Formula; Symmetry; System; Method; Calculated band gap [eV]
In2Rb2SiGe3O12; P1; cell parameters taken from K2In2SiGe3O12; r2SCAN meta-GGA; 3.6
Zn3BeS4; P-43m; -; HSE06 hybrid DFT; 4.0